At the PBEsol level, nickel replacing silicon (Ni_Si) (next to 3 Fe) in Zr₃FeSi₃ (zirconium iron silicide) in C2/m (1 of 18 replaced) shows a density of states within about 0.4 eV of the Fermi level of 0.603 states/eV per atom, a spin polarisation near the Fermi level of -2.43 %, a net spin moment of the cell of 1.18 μB and a largest spin moment on one atom of 0.663 μB.

According to HSE06, a neutral tungsten monovacancy (V_W) in W₂TiMoTe₈ (tungsten titanium molybdenum telluride) in P6̄m2 (supercell size: 36 atoms) has a density of states within about 0.4 eV of the Fermi level of 0.334 states/eV per atom.

According to r2SCAN+SOC, HfNb₄N₅ (hafnium niobium nitride) in I4/m has a density of states within about 0.4 eV of the Fermi level of 0.307 states/eV per atom.

At the HSE06 level, Zr substituting for Sc (next to 3 C) in Sc8C3O in R-3m (1 in 16) shows a density of states within about 0.4 eV of the Fermi level of 0.452 states/eV per atom.

At the PBEsol level, YPd6Sb4 in P-6m2 shows a density of states within about 0.4 eV of the Fermi level of 0.441 states/eV per atom.

According to r2SCAN, Ni4Si in I4/m has a density of states within about 0.4 eV of the Fermi level of 1.140 states/eV per atom.

At the TASK level, WMo₂VTe₈ (tungsten molybdenum vanadium telluride) in Pmm2 shows a density of states within about 0.4 eV of the Fermi level of 0.288 states/eV per atom, a spin polarisation near the Fermi level of -20.42 % and a largest spin moment on one atom of 1.658 μB.

At the r2SCAN level, tantalum replacing zirconium (Ta_Zr) in Zr₂MnIr₂NiAl₂ in P4̄m2 (1 of 8 replaced) shows a density of states within about 0.4 eV of the Fermi level of 0.458 states/eV per atom.

At the r2SCAN+SOC level, magnesium replacing gallium (Mg_Ga) in niobium gallium carbide MAX phase (1 of 8 replaced) shows a density of states within about 0.4 eV of the Fermi level of 0.384 states/eV per atom.

According to r2SCAN, neutral iridium on the rhodium site (Ir_Rh) in Ir₂Rh intermetallic in P4/mmm (supercell size: 54 atoms) has a density of states within about 0.4 eV of the Fermi level of 1.007 states/eV per atom.

According to r2SCAN, MgNiSi (magnesium nickel silicide) in Pnma has a density of states within about 0.4 eV of the Fermi level of 0.348 states/eV per atom.

At the LDA level, a neutral Hf vacancy (site 1 of 2) in Hf4Ta2Al3C3 in C2/c (24-atom cell) shows a density of states within about 0.4 eV of the Fermi level of 0.431 states/eV per atom.

At the rVV10 level, bromine replacing tellurium (Br_Te) (site 4 of 4) in Sn₄AsTe₇ in P3̄m1 (1 of 21 replaced) shows a density of states within about 0.4 eV of the Fermi level of 0.460 states/eV per atom.

At the HSE06 level, scandium replacing yttrium (Sc_Y) in YPtP (yttrium platinum phosphide) in P6̄m2 (1 of 12 replaced) shows a density of states within about 0.4 eV of the Fermi level of 0.290 states/eV per atom.

According to r2SCAN, CdSe in Fm-3m has a density of states within about 0.4 eV of the Fermi level of 0.266 states/eV per atom.

According to PBEsol, a neutral carbon monovacancy (V_C) (site 5 of 6) in WMoSi₄C₆ in P3m1 (supercell size: 48 atoms) has a density of states within about 0.4 eV of the Fermi level of 0.349 states/eV per atom.